First-principles data

## PaHBr<sub>2</sub> (#194)
r2SCAN+rVV10 results
energy of formation: -1.28 eV/atom

## C<sub>20</sub>H<sub>26</sub>N<sub>4</sub> (#2)
r2SCAN+rVV10 results
energy of formation: -0.05 eV/atom

## Li<sub>4</sub>Nb<sub>3</sub>V<sub>3</sub>Sb<sub>2</sub>O<sub>16</sub> (#8)
r2SCAN+U results
energy of formation: -2.40 eV/atom

## BiFe<sub>2</sub>PaO<sub>8</sub> (#119)
r2SCAN+U results
energy of formation: -2.02 eV/atom